{"compound": "amorphous InGaZnO4 of low density (4.75 g/cm³)", "system": "O atom (neighbours Zn at 2.00 Å (which has 4 O), In at 2.03 Å (6 O), In at 2.09 Å (5 O); 3.78 Å from the defect) at an O vacancy (charge 0; the missing O was bonded to 3 In; nearest metals In at 1.9 Å, In at 2.1 Å, In at 2.4 Å, Ga at 3.3 Å and Ga at 3.6 Å)", "method": "r2SCAN with a full core hole", "remark": "such values missed their lab check; a learned potential made the glass", "shift of the onset of the O K-edge absorption (relative to the same atom without the defect) [eV]": -0.50, "shift of the centroid of the O K-edge absorption (relative to the same atom without the defect) [eV]": 0.40}